| compound | case | functional | remark | result |
|---|---|---|---|---|
| aqueous conversion of [VO2(C6H5O2)(OH)]⁻ (tetrahedral, singlet, ligand bound by 1 phenolic O, protonated at phenolic O) to [VO(C6H4O2)(OH)2]⁻ (square pyramidal, singlet, ligand bound by 2 phenolic O) | balanced by liquid water; ligand, in any protonation state: catecholate | ωB97M-V/SMD//B3LYP-D4 with 12 explicit outer waters and a learned potential's vibrations | not checked against measurements; unsure by about 10 kJ/mol | ΔG⦵ at 25 °C 17.0 kJ mol⁻¹ |
| WOBr3* dissociation to WOBr2* + Br* at the (110) surface of tungsten | - | optB88-vdW//rev-vdW-DF2 | the same calculation in rev-vdW-DF2 missed its lab check; a bond is so stretched that an adsorbate may be little more than its pieces; the barrier may be too low, as DFT didn't follow the whole path; the path may not begin at the reactant's pose; DFT didn't follow the whole path | ETS − EIS, with the adsorbed reactant as initial state 0.11 eV |